According to r2SCAN+rVV10, the reaction Mg* + Hacac(g) → Mg(acac)* + H* (on O) at a top Mg atom (originally bonded to 5 O) on MgO (100) surface, no adsorbates (1.41 nm² cell) (remark: not checked against measurements) has a reaction energy of ligand uptake of -1.45 eV.
At the r2SCAN+rVV10 level, the reaction Cu* + DME(g) → Cu(DME)* (DME = 1,2-dimethoxyethane) at a top Cu atom (originally bonded to 4 Cl) on (001) CuCl2 surface (1.67 nm² cell) (remark: not checked against measurements; a lower magnetic state may exist; a state may be metastable) shows a reaction energy of ligand uptake of 0.17 eV.
According to HSE06-D3(BJ)//r2SCAN+rVV10, the reaction Zn(py)* + pyridine(g) → Zn(py)2* (py = pyridine) at a top Zn atom (originally bonded to 4 F and 1 O) on (10-10) surface of fluorinated wurtzite-type ZnO, 11.9 F atoms/nm² (1.34 nm² cell) (remark: not checked against measurements; a state may be metastable; the surface is metastable, as it has a lower form) has a reaction energy of ligand uptake of -1.54 eV.
According to r2SCAN+rVV10, the reaction Al(CH3)2* + F* + Al(CH3)3(g) → Al(CH3)3* + AlF(CH3)2(g) at a top Al atom (originally bonded to 2 O and 2 F) on amorphous-phase Al2O3, θ(F) = 7.2 nm⁻² (1.11 nm² cell) (remark: not checked against measurements; a state may be metastable; one patch of a glass that a learned potential made; the surface is metastable, as it has a lower form) has a reaction energy of ligand uptake of 1.20 eV.